Simulation summary

r2SCAN gives a Ga atom (bonded to 4 O; 3.13 Å from the defect) at interstitial H (charge -1; as H on metal; nearest metals Zn at 1.7 Å, Zn at 1.9 Å, In at 2.2 Å, Ga at 2.7 Å and Ga at 3.1 Å) in amorphous InGaZnO<sub>4</sub> generated with a cooling rate of 3 K/ps (remark: not checked against measurements; a learned potential made the glass; usually not the lowest form at this charge; includes a lasting rearrangement of the glass; without the cell's charged background, about 0.2 eV higher per unit of positive charge; with the core hole its sign may differ) an initial-state Ga 1s core-level binding energy shift relative to the Ga average in the defect-free film of -0.33 eV and a change in the atom's initial-state Ga 1s binding energy on introducing the defect of 0.11 eV.